Calculated properties

Calculations on the Al<sub>Zn</sub>-Na<sub>Zn</sub> complex in wurtzite zinc monoxide (charge 0, C1 symmetry) with HSE06 at r2SCAN's lattice yield an average distance between the defect Al atom and 4 neighboring O atoms of 1.782 Å.